DFT results

Calculations on AuIn2Sn (space group I-4m2) with DFT (r2SCAN) yield a formation energy per atom of 0.06 eV/atom.
With N12, we obtain for InCu₂Bi (space group Pmmn) a formation energy per atom of 0.07 eV/atom.
With r2SCAN+rVV10, we obtain for Ta₂BeCo₃ (space group R3̄m) (remark: doubtful: it includes the strain energy of another functional's geometry) a formation energy per atom of -0.17 eV/atom.
With DFT-LDA, we obtain for MgGePN (space group I2₁2₁2₁) a formation energy per atom of -0.38 eV/atom.
With DFT (r2SCAN), we obtain for Cd2Be2S3Se (space group Amm2) a formation energy per atom of -0.89 eV/atom.
Calculations on ordered CoGa₀.₂₅Al₀.₇₅ (space group Pmmm) with PET-OMat-S (machine-learned potential) yield a formation energy per atom of -0.52 eV/atom.
Calculations on KY₂F₇ (space group Cmmm) with SevenNet-0 (machine-learned potential) yield a formation energy per atom of -3.85 eV/atom.
Calculations on RhIn₂ (space group P4/mmm) with r2SCAN-L yield a formation energy per atom of -0.36 eV/atom.
Calculations on NbHfB₂ (space group Amm2) with DFT-LDA yield a formation energy per atom of -0.81 eV/atom.
With hybrid DFT (HSE06), we obtain for VPd₂Zn (space group P4/mmm) a formation energy per atom of -0.45 eV/atom.
Calculations on K₂PtC₂ (space group P3̄m1) with DFT (PBEsol) yield a formation energy per atom of -0.03 eV/atom.
With hybrid DFT (HSE06), we obtain for MgGa₂Te₄ (space group P4̄2m) a formation energy per atom of -0.59 eV/atom.